Within RPBE//r2SCAN+rVV10, the reaction O-H* + ZrCl4 → O-ZrCl3* + HCl (first ligand exchange) on Si(100)-2×1 saturated with coadsorbed OH and H (one pair per dimer, all OH on one side of the row) (slab area 1.18 nm² per cell) (remark: r2SCAN+rVV10 missed its lab check on barriers) is found to have an E_act (adsorbed reactants → TS) of 0.54 eV, an energy of the transition state with respect to the infinitely separated reactants of 0.74 eV, a reverse barrier from the adsorbed products of 0.23 eV and an overall barrier for reaction and desorption, taken as the largest uphill energy difference from any earlier to any later state of 0.74 eV.
The reaction O-SiH2(NEt2)* + H2O + H2O → O-SiH2(OH)* + HNEt2 + H2O (co-reactant's ligand exchange; following O-H* + SiH2(NEt2)2 → O-SiH2(NEt2)* + HNEt2; the grafted Si is bonded to one O of the surface) on α-cristobalite SiO2(101) with 4.9 single Si-OH groups per nm² (periodic surface cell, 1.63 nm²) was studied in r2SCAN+rVV10 (remark: this method missed its lab check on barriers; a higher saddle may lie on the way), where its barrier height referenced to the adsorbed state equals 0.94 eV, its TS energy vs. separated reactants equals -0.20 eV and its activation energy of the reverse reaction starting from an intermediate equals 1.02 eV.
The reaction N-H* + N-SiCl3* → (N)2SiCl2* + HCl (later ligand exchange; following N-H* + SiCl4 → N-SiCl3* + HCl; the grafted Si is bonded to one NH of the surface) on β-phase Si3N4(0001) with surface group densities of 6.0 nm⁻² (NH2) and 6.0 nm⁻² (NH) (periodic surface cell, 1.50 nm²) was studied in ωB97M-V//r2SCAN+rVV10 (remark: r2SCAN+rVV10 missed its lab check on barriers), where its activation energy equals 2.10 eV and its reverse barrier from the adsorbed products equals 1.75 eV.
The reaction Al(CH3)3(g) + H* → Al(CH3)2* + CH4(g) (exchange with a surface group; the molecule's C atom bonds to the surface group's H atom, and the rest of the molecule stays on the surface) at a surface Al atom on H-covered AlN(0001) (H on three top atoms in four, 1.00 nm² cell) was studied in r2SCAN+rVV10 (remark: not checked against measurements; other bonds change too), where its barrier height with respect to the start of the path equals 1.97 eV, its TS energy vs. separated reactants equals -0.10 eV and its reverse barrier from the adsorbed products equals 1.89 eV.
The ligand transfer F* + SiCl4 → Cl* + SiFCl3, which hands Cl to a top Hf atom (originally bonded to 5 F and 3 O; already with 2 Cl in place of as many F; already 2.8 Å from its original site) on fluorinated monoclinic HfO2(-111), with 18.3 F per nm² (1.31 nm² cell) was studied in rev-vdW-DF2//r2SCAN+rVV10 (remark: r2SCAN+rVV10 missed its lab check on barriers; a higher saddle may lie on the way; the barrier may be largely the molecule's release from another site; the starting surface has a lower form; the surface is metastable, as it has a lower form), where its E(TS) − E(adsorbed state) equals 1.00 eV, its E_TS relative to the separated reactants equals 0.63 eV, its reverse barrier from the adsorbed products equals 1.39 eV and its effective barrier including desorption, defined as the largest rise from any state to a later state equals 1.00 eV.
Within HSE06-D3(BJ)//r2SCAN+rVV10 with a ωB97M-V cluster correction, the etch step (*Ge)(*GeF)(*Si)SiF + HF(g) → (*Ge)(*GeF)SiF2 + *SiH (HF breaking the Si-Si back bond) on (100)-oriented Si0.5Ge0.5 with a 2×1 surface whose dimer atoms each carry one F (1.22 nm² surface cell, reaction at Si breaking its 2.35 Å bond, initial-state bond distances 1.59 Å (F), 2.35 Å (Si), 2.39 Å (Ge) and 2.47 Å (Ge)) (remark: r2SCAN+rVV10 missed its lab check on barriers; one random arrangement of the alloy) is found to have an E_act (adsorbed reactants → TS) of 1.80 eV, an E_TS (relative to separated reactants) of 1.30 eV and an E_a,rev of 2.21 eV.
Within HSE06-D3(BJ)//r2SCAN+rVV10 with a ωB97M-V cluster correction, the reaction Ge2H6(g) → GeH3* + GeH3* (dissociative adsorption) at the two atoms of one dimer (bare Si and bare Si) on otherwise H-covered Si(001)-2×1, with one C atom in the nearest like top site that isn't bonded to the site (2.36 nm² cell) (remark: r2SCAN+rVV10 missed its lab check on barriers; a lower path may exist) is found to have a barrier height referenced to the adsorbed state of 0.78 eV, a TS energy vs. separated reactants of 0.21 eV and an energetic span of the reaction path (largest rise from any state to a later one) of 0.78 eV.
The reaction SiH2(g) + H* → SiH3* (insertion in a surface bond) at a surface Ga atom on H-passivated GaN(0001) (θ_H = 0.75 ML, cell area 1.05 nm²) was studied in HSE06-D3(BJ)//r2SCAN+rVV10 (remark: not checked against measurements), where its barrier height referenced to the adsorbed state equals 0.46 eV and its E_a,rev equals 1.52 eV.
Within HSE06-D3(BJ)//r2SCAN+rVV10, the reaction GeH2(g) + Cl* → GeH2Cl* (insertion in a surface bond) at a surface Ge atom on chlorine-terminated Ge(111) surface (periodic surface cell, 1.25 nm²) (remark: not checked against measurements; other bonds change too; the saddle may be that of another motion) is found to have a barrier height referenced to the adsorbed state of 0.37 eV, a TS energy vs. separated reactants of -0.60 eV and an E_a,rev of 1.79 eV.
The reaction O-H* + RuO4 → O-RuO3(OH)* on (0001) facet of wurtzite-type ZnO bearing 5.6 bridging hydroxyl (OH) groups per square nanometer (simulation cell cross-section 1.08 nm²) was studied in r2SCAN+rVV10 (remark: this method missed its lab check on barriers; a higher saddle may lie on the way; includes a rearrangement of the surface; the path was followed in a higher electronic state; the polar slab has an unscreened field), where its surface reaction barrier starting from the adsorbed state equals 0.23 eV.
Within r2SCAN+rVV10, the reaction MoCl5 → MoCl5* (between the inhibitors) at a full inhibitor layer of methanethiol (bound by MeSH → CH3S* + ½ H2; 6.2 per nm²) on clean TiN(100) (simulation cell cross-section 1.78 nm²) (remark: not checked against measurements; its electronic state is in doubt; the adsorbed precursor is ionized, so this holds only at about one per cell; the top may be a constrained point on the way into the layer) is found to have a surface reaction barrier starting from the adsorbed state of 0.29 eV.
Within HSE06-D3(BJ)//r2SCAN+rVV10, the reaction Ru(tmm)(CO)3 → Ru(tmm)(CO)2* + CO (Ru(tmm)(CO)3 = tricarbonyl(trimethylenemethane)ruthenium) on amorphous Al2O3 with 7.2 F per nm² (1.11 nm² cell) (remark: r2SCAN+rVV10 missed its lab check on barriers; one patch of a glass that a learned potential made; the slab has a lower form) is found to have a surface reaction barrier starting from the adsorbed state of 1.74 eV and an apparent activation energy relative to the separated reactants of 0.62 eV.
Within optB88-vdW//r2SCAN+rVV10, the reaction MoCp2H2 → MoH(C5H5)2* + H* (MoCp2H2 = bis(cyclopentadienyl)dihydridomolybdenum) on monoclinic ZrO2(-111), hydroxylated (4.5 bridging OH per nm²) (simulation cell cross-section 1.33 nm²) (remark: r2SCAN+rVV10 missed its lab check on barriers; includes a rearrangement of the surface) is found to have a surface reaction barrier starting from the adsorbed state of 2.25 eV.
The reaction [C4H9O3P]H* + MoO2Cl2 → [C4H9O3P]MoO2Cl* + HCl at a full inhibitor layer of butylphosphonic acid (bound by BuPO3H2 → PC4H10O3* + ½ H2; 5.9 per nm²), less one molecule per cell, on bare Mo(110) (1.54 nm² cell) was studied in optB88-vdW//r2SCAN+rVV10 (remark: not checked against measurements; from a constrained structure, not a true saddle; the adsorbed precursor is ionized, so this holds only at about one per cell; the reference layer relaxed to a lower form), where its surface reaction barrier starting from the adsorbed state equals 2.34 eV.
Within rev-vdW-DF2//r2SCAN+rVV10, the reaction MoOCl4 → MoOCl3* + Cl* (dissociative adsorption) on bare Cu(111) (0.88 nm² cell) (remark: r2SCAN+rVV10 missed its lab check on barriers; a higher saddle may lie on the way; the saddle covers only a later part of the step) is found to have a barrier height with respect to the start of the path of 0.02 eV, a TS energy vs. separated reactants of -2.13 eV and an E_a,rev of 0.05 eV.